DFT (r2SCAN) predicts that MnSrN2 (space group I-42d) has a density of 5.01 g/cm³, an energy above competing phases of 134 meV/atom, a cohesive energy of 4.36 eV/atom and a states at Fermi level of 0.16 per eV per atom.
r²SCAN+rVV10 predicts that AuPtLa (space group Imm2) has a bulk modulus of 91 GPa.
DFT (r2SCAN) predicts that ScLuLi2O4 (space group P2/c) has an electronic permittivity by r2SCAN of 3.82.
DFT (r2SCAN) gives Mg(SO3F)2·4H2O (space group C2/m) an electronic permittivity by r2SCAN of 2.18.